Task: estimate the r²SCAN result for LiNbO3 (space group R3c) (LiNbO3-type structure, in tension along [2-1-10], other stresses relaxed).
Answer: bond distance r_Li–O (bond with the largest elongation, ε_tensile = 0%) 2.049 angstrom, bond distance r_Li–O (bond with the largest elongation, ε_tensile = 1%) 2.074 angstrom, bond distance r_Li–O (bond with the largest elongation, ε_tensile = 2.5%) 2.115 angstrom, bond distance r_Li–O (bond with the largest elongation, ε_tensile = 5%) 2.191 angstrom, bond distance r_Li–O (bond with the largest elongation, ε_tensile = 6.2%) 2.270 angstrom and bond distance r_Li–O (bond with the largest elongation, ε_tensile = 7.5%) 2.355 angstrom